second transition state in the aqueous cleavage of the Si-Si bond of Si(OH)3-SiH2CH3 (a cluster model of carbon-doped silicon) by F⁻, 3 further explicit waters, etchant at 1 mol/L, associative path; at this point: Si-Si breaks by ωB97M-V/SMD//B3LYP-D4 → Si–Si(leaving group) Wiberg bond index 0.24, IAO partial charge of the central Si 1.90 e, IAO charge q(Si) of the leaving atom 0.01 e
zircon (ZrSiO₄), substitutional Ce on the Zr site (Ce_Zr) by r2SCAN meta-GGA → Bader charge of the Ce atom in charge state 0 2.52 e, Bader charge of the Ce atom in charge state -1 2.20 e
H₂ on CO/Mo(321) at a precoverage of 9.0 CO/nm², slab area 1.11 × 10⁻¹⁴ cm² per cell by rev-vdW-DF2 (remark: the layer has a lower arrangement that the search missed; the search may have missed a lower arrangement of the layer) → minimum adsorbate–surface H–Mo distance 1.99 Å, hydrogen–hydrogen bond length in the adsorbate 0.81 Å
cleavage of adsorbed CH₂CO to adsorbed CH₂ plus adsorbed CO on Si-terminated MnP-type RhSi(011) (b < a < c) precovered to 15.2 Si per nm², slab area 1.58 × 10⁻¹⁴ cm² per cell by RPBE//rev-vdW-DF2 → activation barrier relative to the adsorbed reactant 1.72 eV, transition-state energy referenced to the vapor-phase reactant 0.44 eV
W solute at the fcc Ir Σ3 (111)[11̄0] STGB (coherent twin), substitutional at Ir site, 3.12 solute atoms/nm² by PBEsol + Landauer transport (remark: the same calculation in r2SCAN missed its lab check on pure metals' clean boundaries; may not be converged) → increase in resistance-area product over the clean boundary 0.179 fΩ m², area-specific resistance 0.275 fΩ m², mean electron reflectance 34.4 %, area-normalized Landauer conductance 1.251 ×10¹⁵ S/m²
bare Ta(110), surface Ta atom (bonded to 10 Ta, and to Cl of the adsorbate; level with the adsorbate-free surface's top heavy atom; one of 2 alike) beside the adsorbed product of the step AlCl3 → AlCl2* + Cl*, coverage 0.81 per nm² by PBEsol ΔSCF on r²SCAN+rVV10 geometries (remark: its lab check passed, but had no case like this; the product may have lower forms) → Ta 4f7/2 core-level binding energy (CLBE, Fermi-level reference, aligned to one measured peak) 22.06 eV, Ta 4f7/2 relative binding energy (substrate line set to zero) 0.49 eV
Ge(GeH₃)(OH)₂-H + H₂O₂ reaction (Ge–H oxidation, aqueous, Ge cluster model), stepwise oxidation mechanism, 3 additional explicit waters, etchant concentration 1 mol/L by ωB97M-V/C-PCM//B3LYP-D4 (remark: this method missed its lab check) → G(reactant complex) − G(separated reactants) at 25 °C 14.8 kJ mol⁻¹, Gibbs free energy change for forming the intermediate adduct from the separated reactants at 25 °C 86.9 kJ mol⁻¹, Gibbs energy at 25 °C of the 2nd TS (forming bond H–O, breaking bonds Ge–H and O–O) minus that of the separated reactants 142.1 kJ mol⁻¹, G(product complex) − G(separated reactants) at 25 °C -364.9 kJ mol⁻¹
Si(100)-(2×1), with one Cl on each dimer atom, surface Si atom (bonded to 3 Si, and to F of the adsorbate; 2.0 Å below the adsorbate-free surface's top heavy atom) beside reacted TaF5 (turned into ClF5Ta (with Cl from the slab, on Si)), coverage 0.85 per nm² by HSE06 ΔSCF on r²SCAN+rVV10 geometries (remark: its lab check passed, but had no case like this; other products may be lower) → Si 2p3/2 core ionization energy (relative to the vacuum level of the surface with no adsorbate, calibrated using one experimental peak) 106.57 eV, Si 2p3/2 relative binding energy (substrate line set to zero) 1.50 eV
monoclinic HfO₂ (P2₁/c, no. 14), Ti–N defect pair (Ti_Hf–Nᵢ), total magnetic moment 1 μB for q = -2 and 0 μB for q = -3, metastable configuration at q = -2 by HISS (remark: one charge is never the lowest (negative U); the same atoms are lower as another defect; the host also self-traps holes; such barriers missed their lab check, and real ones can be far lower) → Marcus barrier height for hole trapping at the defect with charge -3 0.35 eV
vacant O site near the amorphous HfO₂/monolayer MoS₂ interface, 2.1 Å into the amorphous HfO2 from interface 1, total charge +2, reaction: H in the O vacancy + H on a nearby anion → the vacancy + H2 by HSE06+D3(BJ) + transition-state theory with a kT/h prefactor (remark: one path at one site in one model; not checked against measurements) → base-10 logarithm of the zero-point-corrected forward rate in s⁻¹ at 125 °C 6.0, base-10 logarithm of the zero-point-corrected forward rate in s⁻¹ at 400 °C 9.1, base-10 logarithm of the reverse rate constant (s⁻¹) including zero-point energy at 125 °C 10.3, base-10 logarithm of the reverse rate constant (s⁻¹) including zero-point energy at 400 °C 11.6
reaction Zn(C2H5)2(g) + 1/2 [NiCl2]2(g) → Ni(s) + ZnCl2(g) + C2H4(g) + C2H6(g) by optB88-vdW//rev-vdW-DF2 (remark: this method missed its lab check, putting depositions too far uphill) → ΔE_rxn (electronic) -2.30 eV, Gibbs free energy change at 200 °C for gaseous reactants and products each at 1 bar -3.06 eV, Gibbs free energy change at 300 °C for gaseous reactants and products each at 1 bar -3.21 eV, Gibbs free energy change at 400 °C for gaseous reactants and products each at 1 bar -3.36 eV
SiH2(NHtBu)2 adsorbed on 4H-SiC(0001), with one H on each top Si atom, molecular adsorbate, areal density 0.64 nm⁻² by rev-vdW-DF2//r²SCAN+rVV10 (remark: not checked against measurements) → adsorption energy (negative if bound) -0.48 eV
amorphous In-Ga oxide (In:Ga = 1:5), O atom (bonded to 1 In and 2 Ga; 2.68 Å from the defect) at an O vacancy holding one H (charge -1; as H on metal; the missing O was bonded to 1 In and 2 Ga; nearest metals Ga at 1.8 Å, In at 2.1 Å, Ga at 2.1 Å, Ga at 3.4 Å and Ga at 3.6 Å) by r2SCAN meta-GGA (remark: not checked against measurements; a learned potential made the glass; metals trap two of the electrons, and in HSE06 such forms are almost never as stable as charge +1; without the cell's charged background, about 0.2 eV higher per unit of positive charge; with the core hole its sign may differ) → O 1s binding energy shift in the initial-state approximation, relative to the O mean in the pristine film -0.64 eV, defect-induced initial-state shift in the O 1s binding energy of the same atom -0.29 eV
zinc-blende GaAs (F-43m), Ga on As's site next to interstitial Li, charge -1, atom: Ga with 4 Ga at 2.34 to 2.41 Å and 1 Li at 2.43 Å, part of the defect by PBEsol ΔSCF on r²SCAN geometries (remark: such values missed their lab check, which had only other elements; one k-point can split like atoms by about 0.3 eV) → Ga 2p BE shift vs. pristine crystal -1.59 eV
amorphous ternary oxide containing indium and zinc in a mole ratio of 2 to 1, O atom (bonded to 2 In and 1 Zn; 3.46 Å from the defect) at interstitial H (charge +1; as a hydroxyl; nearest metals Zn at 2.4 Å, In at 2.5 Å, Zn at 2.5 Å, In at 2.9 Å and Zn at 3.1 Å) by r2SCAN meta-GGA (remark: such values missed their lab check; a learned potential made the glass) → ¹⁷O NMR quadrupolar coupling parameter C_Q -4.32 MHz, η (EFG) 0.74
ScPtGa (Pnma) by LAK (remark: not checked against measurements) → ballistic conductance per unit area across the (001) plane 0.387 ×10¹⁵ S/m², ballistic conductance per unit area across the (100) plane 0.636 ×10¹⁵ S/m², ballistic conductance per unit area across the (010) plane 0.525 ×10¹⁵ S/m², ballistic conductance per unit area across the (110) plane 0.603 ×10¹⁵ S/m², ballistic conductance per unit area across the (101) plane 0.587 ×10¹⁵ S/m², ballistic conductance per unit area across the (011) plane 0.500 ×10¹⁵ S/m²
H loss from Si₃H₈* to give SiH₃SiHSiH₃* and H* on the Si-terminated (101̄2) facet of TaSi₂ already carrying 15.7 F adatoms per nm², slab area 1.53 × 10⁻¹⁴ cm² per cell by rev-vdW-DF2 (remark: the layer has a lower arrangement that the search missed; the surface itself rearranges; counts from the reactant's rearranged layer; the top may be too high, as its layer is in a higher form than the reactant's; the search may have missed a lower arrangement of the layer; may include a further rebuilding of the surface) → silicon-hydrogen distance in the activated complex (bond being broken) 2.18 Å, absolute value of the transition-state imaginary frequency, frozen slab 983 cm-1, net QTAIM charge on the adsorbate in the transition state 0.03 e, ZPE correction to the forward barrier -0.04 eV
a 4-atom Sb cluster on α-cristobalite SiO2(101) with 2.4 OSiMe3 and 2.4 OH per nm², lowest form found, unreacted with the surface by r²SCAN+rVV10 (remark: this method missed its lab check; may include a change of the surface itself) → per-atom atomisation energy of the adsorbed cluster into gas-phase atoms, leaving the clean slab 2.37 eV
substitutional N on the C sublattice with added H, close to the interface of SiO₂ on 4H-SiC(112̄0), depth 2.4 Å in 4H-SiC, interface 1 by HSE06 hybrid DFT (remark: one site in one model; involves a charge that breaks a bond of the interface's own; the passivant doesn't stay bonded at the defect; not checked against measurements) → binding energy with respect to atomic H (positive = exothermic binding), q = 0 → 0 3.12 eV, energy gain on capture of a neutral H atom from vacuum (Fermi level at the 4H-SiC conduction-band minimum, positive if exothermic) 1.97 eV
amorphous ternary oxide containing indium and gallium in a mole ratio of 1 to 2, Ga atom (bonded to 5 O at 1.88 to 2.02 Å) (the higher in coupling of 2 such), sample 5, generated by quenching, no defect introduced by HSE06 on r²SCAN geometries (remark: such values missed their lab check; a learned potential made the glass) → quadrupole interaction constant C_Q of the ⁷¹Ga nucleus 15.9 MHz
β-Si₃N₄(0001) surface with 6.0 F atoms and 6.0 NH groups per nm², etch step H(g) → H (on the site's own Si), with the surface's N-Si parted (the first reaction of H• near the Si-N back bond (to *NH) of (*N)2(*NH)SiF), simulation box with 1.50 nm² in-plane area by HSE06-D3(BJ)//r²SCAN+rVV10 (remark: not checked against measurements) → adsorption energy of the pre-reaction complex (negative if exothermic) -0.03 eV, ΔE (separated reactants → product) 1.35 eV
reaction CH₂OH* → CH₂* + OH* on Al/Cu-terminated θ-CuAl₂(101) by rev-vdW-DF2 → carbon-oxygen distance in the activated complex (bond being broken) 2.15 Å, absolute value of the transition-state imaginary frequency, frozen slab 275 cm-1, net QTAIM charge on the adsorbate in the transition state -0.89 e, ZPE correction to the forward barrier -0.11 eV
Si–O bond cleavage in water of the SiON model cluster Si(NH₂)(OH)₂–OSiH₃ by two equivalents of HF, 3 more waters included explicitly, 1 mol dm⁻³ etchant with its components already associated, proceeds associatively, not by the lowest path found by r²SCAN-D4/SMD//B3LYP-D4 (remark: this method missed its lab check) → Gibbs energy of activation at 25 °C taken as the largest increase from the reactants or any preceding minimum 40.8 kJ mol⁻¹
polar Pca2₁ phase of Hf₀.₇₅Zr₀.₂₅O₂ with 3.12 cat.% Ge, cell and ions relaxed to zero stress, single Hf₂₃Zr₈GeO₆₄ SQS cell, single-domain state, 1 along the long axis, 3 along P measured from the fluorite phase by HSE06 hybrid DFT (remark: not checked against measurements) → C44 91 GPa, C55 75 GPa, C66 120 GPa
W(110), with half a layer of O in threefold hollows (2×1), after adsorbing 3.5 F per nm², 1.13 nm² cell by r²SCAN+rVV10 (remark: this method missed its lab check on level shifts) → WF 5.51 eV, ΔΦ relative to the unmodified surface 0.39 eV
Si-Sn bond breaking by F⁻(aq) in SiGeSn modeled as a SiH₂(OH)-SnH₃ cluster, 3 added explicit waters, c(etchant) = 1 mol/L, along the associative path by ωB97M-V/SMD//B3LYP-D4 (remark: this method missed its lab check; rough, as its top isn't a saddle) → gas-phase electronic contribution to ΔG‡ at 25 °C -96.6 kJ mol⁻¹, implicit-solvent correction to the activation free energy at 25 °C 67.1 kJ mol⁻¹, ZPE contribution to ΔG‡ at 25 °C 10.5 kJ mol⁻¹, thermal enthalpy contribution to ΔG‡ at 25 °C -2.1 kJ mol⁻¹, activation entropy term −TΔS‡ at 25 °C 56.0 kJ mol⁻¹
amorphous oxide with a metal composition of In:Ga:Zn = 4:1:1, O atom (neighbours Ga at 1.83 Å (which has 2 O), In at 2.07 Å (5 O), In at 2.08 Å (5 O); 2.58 Å from the defect) at an O vacancy holding one H (charge 0; as H on metal; the missing O was bonded to 3 In; nearest metals Ga at 2.0 Å, In at 2.3 Å, In at 2.3 Å, In at 2.6 Å and In at 3.7 Å) by r2SCAN meta-GGA (remark: not checked against measurements; a learned potential made the glass; the structure isn't a minimum in HSE06; it may ionize in a larger cell; this form is never the stable one in HSE06) → isotropic hyperfine interaction constant of the ¹⁷O nucleus -24.4 MHz, ¹⁷O hyperfine coupling Axx (smallest-magnitude principal value) -11.8 MHz, ¹⁷O HFC tensor principal value of intermediate magnitude -12.1 MHz, principal value of A(¹⁷O) with the largest magnitude -49.2 MHz
Ge(100)-(2×1), with one SH and one H on each dimer, and every SH on the same side of the row, recoil ejection of H from the surface, kick along the outward normal to the H atom, which has 1 H-Ge bond to the surface and lies 0.89 Å below the highest atom, 1.28 nm² cell at 0 K by PBEsol on r²SCAN geometries (remark: the same calculation in r2SCAN missed its lab check on differences between elements' cohesive energies) → energy required to fully detach neutral H without re-optimisation of any atomic positions 3.15 eV
m-ZrO₂, Hfᵢ migration, path: the lowest for long-range travel along one line, charge +2 by r2SCAN meta-GGA (remark: a rival form or path lies close; not checked against measurements) → minimum eigenvalue of ΔPij = Pij(saddle) − ⟨Pij(ground state)⟩, averaged over orientations, P being the elastic dipole tensor (positive for expansion) 1.1 eV, second-largest eigenvalue of the migration dipole tensor P_sad − ⟨Pgs⟩, ground state averaged over its orientations, positive sign for dilation 12.6 eV, highest principal value of the activation elastic dipole tensor (saddle point minus orientation-averaged ground state, positive for expansion) 15.0 eV
bare AlN (101̄0) substrate, surface N atom (bonded to 3 Al, and to Hf of the adsorbate; 0.1 Å above the adsorbate-free surface's top heavy atom) beside intact adsorbed Hf(NEtMe)4, areal coverage of 0.59 per square nanometer by PBEsol ΔSCF on r²SCAN+rVV10 geometries (remark: its lab check passed, but had no case like this; partly dissociated, with a bond stretched by over 18%; at best metastable, as a reacted form is lower) → N 1s core ionization energy (relative to the vacuum level of the surface with no adsorbate, calibrated using one experimental peak) 401.73 eV, N 1s relative binding energy (substrate line set to zero) 0.37 eV
tungsten carbide WC (P6̄m2, no. 187), WC-type, (112̄0)[0001] shear, other stress components relaxed by r2SCAN meta-GGA → shortest W–C bond length at peak stress among bonds present in the unstrained crystal 2.07 Å, largest separation of initially neighbouring tungsten and carbon atoms at the highest stress reached 2.46 Å
nitrogen adatom on free-standing single-layer 1T-HfSe₂ by dielectric-dependent range-separated hybrid r²SCAN (remark: a further charge may be stable) → most positive stable charge state 1 e, lowest stable charge state 0.00 e